When a Zn atom (bonded to 4 O; 3.88 Å from the defect) at interstitial H (charge -1; as a hydroxyl; nearest metals Ga at 2.3 Å, Ga at 2.6 Å, In at 2.9 Å, Ga at 2.9 Å and Zn at 3.0 Å) in non-crystalline InGaZnO4 formed by cooling at 270 kelvin per picosecond is calculated with DFT-r2SCAN (remark: not checked against measurements; a learned potential made the glass; metals trap two of the electrons, and in HSE06 such forms are almost never as stable as charge +1; includes a lasting rearrangement of the glass; without the cell's charged background, about 0.2 eV higher per unit of positive charge; with the core hole its sign may differ), the initial-state Zn 1s core-level binding energy shift relative to the Zn average in the defect-free film is 0.36 eV and the defect-induced initial-state shift in the Zn 1s binding energy of the same atom is 0.03 eV.